With r²SCAN+U, we obtain for Ba3CeMn2O9 (space group P-3m1) a mean Bader basin volume (Ba) of 21.1 Å³, a mean Bader basin volume (Ce) of 14.6 Å³, a mean Bader basin volume (Mn) of 6.9 Å³ and a mean Bader basin volume (O) of 12.3 Å³.
Calculations on C6H2BrF3 (space group Pc) with r²SCAN+rVV10 yield a mean Bader basin volume (C) of 9.4 Å³, a mean Bader basin volume (H) of 5.7 Å³, a mean Bader basin volume (Br) of 33.3 Å³ and a mean Bader basin volume (F) of 15.6 Å³.
Calculations on LaNiB3O7 (space group Cmme) with r²SCAN+U yield a mean Bader basin volume (La) of 17.8 Å³, a mean Bader basin volume (Ni) of 8.8 Å³, a mean Bader basin volume (B) of 1.2 Å³ and a mean Bader basin volume (O) of 11.3 Å³.
Calculations on the scandium tantalum vanadium oxide ScTaVO6 (space group P42nm) with r²SCAN+U yield a mean Bader basin volume (Sc) of 8.3 Å³, a mean Bader basin volume (Ta) of 9.0 Å³, a mean Bader basin volume (V) of 6.9 Å³ and a mean Bader basin volume (O) of 12.7 Å³.
With r²SCAN+U, we obtain for Cs2AgPuI6 (space group C2/m) a mean Bader basin volume (Cs) of 44.6 Å³, a mean Bader basin volume (Ag) of 20.9 Å³, a mean Bader basin volume (Pu) of 22.2 Å³ and a mean Bader basin volume (I) of 52.9 Å³.
Calculations on intermetallic La3CoZn (space group C2/m) with r²SCAN yield a mean Bader basin volume (La) of 27.6 Å³, a mean Bader basin volume (Co) of 22.3 Å³ and a mean Bader basin volume (Zn) of 28.4 Å³.
With r²SCAN+rVV10, we obtain for LiAgTeCl6 (space group P-31c) a mean Bader basin volume (Li) of 3.6 Å³, a mean Bader basin volume (Ag) of 19.1 Å³, a mean Bader basin volume (Te) of 17.3 Å³ and a mean Bader basin volume (Cl) of 28.9 Å³.
Calculations on intermetallic Ca3Ni2 (space group Cmmm) with r²SCAN yield a mean Bader basin volume (Ca) of 19.2 Å³ and a mean Bader basin volume (Ni) of 29.3 Å³.
Calculations on LiWBr6 (space group C2/m) with r²SCAN+U+rVV10 yield a mean Bader basin volume (Li) of 3.9 Å³, a mean Bader basin volume (W) of 13.2 Å³ and a mean Bader basin volume (Br) of 34.8 Å³.
With r²SCAN, we obtain for Rb2Zn3AcF12 (space group R-3m) a mean Bader basin volume (Rb) of 26.8 Å³, a mean Bader basin volume (Zn) of 8.1 Å³, a mean Bader basin volume (Ac) of 19.8 Å³ and a mean Bader basin volume (F) of 14.8 Å³.
With r²SCAN+rVV10, we obtain for EuLu2Po4 (space group P2/m) a mean Bader basin volume (Eu) of 22.3 Å³, a mean Bader basin volume (Lu) of 16.7 Å³ and a mean Bader basin volume (Po) of 49.5 Å³.
With r²SCAN, we obtain for intermetallic La2MgPt4Zn3 (space group P-4m2) a mean Bader basin volume (La) of 21.4 Å³, a mean Bader basin volume (Mg) of 6.2 Å³, a mean Bader basin volume (Pt) of 26.1 Å³ and a mean Bader basin volume (Zn) of 14.1 Å³.
Calculations on the yttrium platinum tin phosphide YPt7Sn2P2 (space group I4/mmm) with r²SCAN yield a mean Bader basin volume (Y) of 11.9 Å³, a mean Bader basin volume (Pt) of 20.6 Å³, a mean Bader basin volume (Sn) of 21.1 Å³ and a mean Bader basin volume (P) of 15.2 Å³.
With r²SCAN, we obtain for Sr5Ag2Au (space group I4/mcm) a mean Bader basin volume (Sr) of 25.6 Å³, a mean Bader basin volume (Ag) of 42.7 Å³ and a mean Bader basin volume (Au) of 58.9 Å³.
With r²SCAN+rVV10, we obtain for La4PtAsTe2 (space group P2/m) a mean Bader basin volume (La) of 23.5 Å³, a mean Bader basin volume (Pt) of 36.3 Å³, a mean Bader basin volume (As) of 35.3 Å³ and a mean Bader basin volume (Te) of 42.3 Å³.
Calculations on intermetallic Pd8CuAl2 (space group C2/m) with r²SCAN yield a mean Bader basin volume (Pd) of 16.9 Å³, a mean Bader basin volume (Cu) of 11.8 Å³ and a mean Bader basin volume (Al) of 5.8 Å³.